Calculated properties

| compound | symmetry | case | theory | remark | result |
|---|---|---|---|---|---|
| Nb3 W3 Zr2 | Immm, No. 71 | - | PBEsol | - | elastic Debye temperature 261.7 K |
| P4 Te3 | R-3m, No. 166 | - | r2SCAN+D3(BJ) | - | formation energy 0.2 eV per atom |
| Mn6 Si1 | R-3m, No. 166 | - | r2SCAN | doubtful | density of states within about 0.2 eV of the Fermi level 0.635 states/eV per atom; spin polarisation near the Fermi level -14.84 %; largest spin moment on one atom 3.654 μB |
| Au3 K1 S2 | R-3m, No. 166 | - | vdW-DF-C09 | - | formation energy -0.2 eV per atom |
| TiIr2 | Cmmm | - | PBEsol+DMFT | - | largest lasting moment of a d shell in the paramagnet 0.014 μB; largest instantaneous moment of a d shell 1.564 μB; mass enhancement of the quasiparticles 1.033 |
| Cs3 F1 H2 | I4/mmm, No. 139 | - | PBEsol | - | hole mass (harmonic mean over directions) 0.788 m_e; median energy of the optical transitions 8.175 eV; energy relative to the Cmcm structure 1.15 meV/atom; shear modulus (Hill average) 8.63 GPa; Young's modulus (Hill average) 21.50 GPa |
| PbIn2SnO6 | R-3 | at 6 GPa | LDA | - | electron effective mass 0.28 electron masses |
| Hf1 S6 Sn1 V1 | P3m1, No. 156 | NSP calculation | rev-vdW-DF2 | - | lattice constant a 3.523 Å; lattice constant c 17.30 Å; density 4.828 g/cm³; mean distance to the nearest neighbour 2.501 Å |
| Zn2In2GaGe | P-1 | P-1 order with 33% unlike pairs | r2SCAN | - | density of states within about 0.4 eV of the Fermi level 0.333 states/eV per atom; energy relative to the P1 order 4.330 meV/atom |
| Fe1 Sb1 Zr1 | P6_3mc, No. 186 | - | SevenNet-0 (machine-learned potential) | - | formation energy -0.5 eV per atom |
| N1 Sc2 Y1 Zn1 | P4/mmm, No. 123 | - | PBEsol | - | lowest optical phonon at the zone centre (negative if imaginary) 97.35 cm⁻¹ |
| Bi2 Sc2 Se1 Te1 | P4mm, No. 99 | biaxially strained by -1% in the (100) plane | PET-OMAD-S (machine-learned potential) | - | volume 25 Å³ per atom |
| laitakarite (Bi4Se3) | R-3m | -1% biaxial strain in the (10-10) plane | HSE06+D3(BJ) | - | energy relative to the unstrained cell 1.414 meV/atom; mean in-plane stress, positive in tension -0.811 GPa |
| Ag3 Au1 Co3 Rh1 | P-4m2, No. 115 | - | PBEsol | - | density of states within about 0.2 eV of the Fermi level 1.139 states/eV per atom; spin polarisation near the Fermi level -69.12 %; largest spin moment on one atom 1.847 μB |
| Bi2 Zn1 | P-3m1, No. 164 | - | PBEsol | - | density 10.01 g/cm³; mean distance to the nearest neighbour 2.868 Å; lattice constant a 4.271 Å; lattice constant c 5.075 Å; mean distance from the Zn site to its 6 nearest neighbours 2.868 Å |
| Cr1 Ra1 S2 | P4/nmm, No. 129 | (001) plane strained biaxially by +4.5%, remaining dimensions unchanged | LDA | - | magnetic moment 1.0 μB per atom |